At the evGW0@PBEsol level, K₂LiAg₃V₂O₈ [P-4, #81] (+2% biaxial strain in the (001) plane) shows a computed energy band gap of 3.44 eV.

At the DFT (PBEsol) level, SrBi₂S₆ [P-31m, #162] shows a computed energy band gap of 0.00 eV.

Experimentally, unstrained Rh (Fm-3m) has a band gap of 0 eV (a metal, no gap). According to HSE06 hybrid DFT, face-centered cubic rhodium metal (-1% biaxial strain in the (110) plane) has a computed energy band gap of 0.00 eV.

At the HSE06 hybrid DFT level, ScPd2Li [Fm-3m] (on the lattice of ScPd2Pb) shows a computed energy band gap of 0.00 eV.

According to r2SCAN meta-GGA, Ti₆IrCu [I4/mmm, #139] has a computed energy band gap of 0.00 eV.

According to DFT-LDA, Sc₂GaF₉ [P-3m1, #164] has a computed energy band gap of 6.32 eV.

According to HSE06 hybrid DFT, CuZnHgBTe4 [I-4] has a computed energy band gap of 1.11 eV.

At the GW (G0W0 from LDA) level, Ba2TlPCl2 [P-6m2] shows a computed energy band gap of 1.43 eV.

At the HSE06 hybrid DFT level, RhCo₃Ni₂Al₆ [I4/mmm, #139] shows a computed energy band gap of 0.00 eV.

According to DFT (PBEsol), La₂Pt₃Hg₃ [Amm2, #38] (-2.4% biaxial strain in the (001) plane) has a computed energy band gap of 0.00 eV.

At the HSE06 hybrid DFT level, ZnLuAlSe₄ [I-4, #82] (at 2 GPa) shows a computed energy band gap of 2.75 eV.

At the MS-PBEl level, Zr₂PdAuGa₂ [P3m1, #156] (P3m1 order with 25% unlike pairs) shows a computed energy band gap of 0.00 eV.

According to TM, MgCdSc3Ag [I4/mmm] (-2% biaxial strain in the (110) plane) has a computed energy band gap of 0.00 eV.

In experiments on GaAs0.5Sb0.5 (alloy, F-43m), the band gap is 0.81 eV. According to TM, Ga₂AsSb [Amm2, #38] has a computed energy band gap of 0.00 eV.

At the OFR2 level, HfNb4Se7Te3 [P3m1] shows a computed energy band gap of 0.00 eV.

According to DFT (PBEsol), Nb₃Mo₂VC₂N₄ [Cm, #8] has a computed energy band gap of 0.00 eV.